Calculated properties

PET-OMAD-S+D3(BJ) (machine-learned potential) run on In4SeS3 (P1, No. 1), ε_biax = -0.75% in the (001) plane finished: volume = 21.8 Å³/atom
PBEsol run on GeP, sheet finished: electron affinity = 4.04 eV
r²SCAN+D3(BJ) run on Ga8Se5S3 (Cm, No. 8), ε_biax = -3.6% in the (100) plane finished: longest distance from S to its first shell of neighbours = 2.312 Å, strain normal to the (100) plane = 2.122 %
vdW-DF-cx run on NiMnS2 (Fd-3m, No. 227) (remark: doubtful: it includes the strain energy of another functional's geometry) finished: energy of formation = -0.44 eV/atom
LDA run on RuO4 (C2/c, No. 15), ε_biax = +0.75% in the (100) plane finished: mean electron mass = 2.93 m_e
PBE+D3(BJ) run on VWS4 (P-6m2, No. 187), +1.5% shear deformation between [0001] and [11-20] finished: net moment = 0.13 μB/atom
PET-OMat-S (machine-learned potential) run on NiRhRu (I4mm, No. 107) finished: energy of formation = 0.07 eV/atom
PBEsol run on CuLuNI (P3m1, No. 156) finished: mean electron mass = 0.48 m_e
PBE run on Ti3ScN4 (Pm-3m, No. 221), ε_biax = +1% in the (001) plane finished: density = 5.003 g/cm³, mean distance to the nearest neighbour = 2.145 Å, shortest distance from N to its first shell of neighbours = 2.145 Å, longest distance from N to its first shell of neighbours = 2.175 Å, strain normal to the (001) plane = -0.398 %
revPBE run on half-Heusler BiNiY, ε_biax = -3% in the (001) plane finished: lowest optical phonon at the zone centre (negative if imaginary) = 142.3 cm⁻¹
LDA run on Hg2SrAs2 (I4/mmm, No. 139), using the BaHg2As2 cell parameters finished: density of states within about 0.2 eV of the Fermi level = 0.468 states/eV per atom
r²SCAN run on WTiO5 (Pmn2_1, No. 31) finished: lattice constant a = 3.775 Å, lattice constant b = 3.895 Å, lattice constant c = 12.53 Å, density = 5.619 g/cm³, mean distance to the nearest neighbour = 1.795 Å, shortest distance from Ti to its first shell of neighbours = 1.684 Å